First-principles data

[HSE06 hybrid DFT] monoclinic LiS2Sb (#15): calculated least direct gap = 0.79 eV
[HSE06 hybrid DFT] hexagonal AuBiCs2K2 (#187): calculated least direct gap = 1.15 eV